formula, system, theory, remark, log10 of the reaction rate per free site (s⁻¹) from the gas phase at 1 Torr and 300 °C, log10 of the reaction rate per free site (s⁻¹) from the gas phase at 1 Torr and 400 °C, log10 of the rate constant (s⁻¹) for reaction from the adsorbed state at 100 °C, log10 of the rate constant (s⁻¹) for reaction from the adsorbed state at 200 °C, log10 of the rate constant (s⁻¹) for reaction from the adsorbed state at 300 °C
(101)-oriented alpha-cristobalite SiO2 with a silanol number of 4.9 OH/nm2 (all single silanols), "reaction O-Zr(NMe2)2(OH)* + H2O → O-Zr(NMe2)(OH)2* + HNMe2 (co-reactant's ligand exchange; following O-H* + Zr(NMe2)4 → O-Zr(NMe2)3* + HNMe2 and then O-Zr(NMe2)3* + H2O → O-Zr(NMe2)2(OH)* + HNMe2; the grafted Zr is bonded to one O and one OH of the surface), simulation box cross-sectional area: 1.63 nm2", transition-state theory on RPBE//r²SCAN+rVV10, r2SCAN+rVV10 missed its lab check on barriers; a barrierless path may exist; a lower path may exist, 0.9, 1.2, 8.7, 9.6, 10.2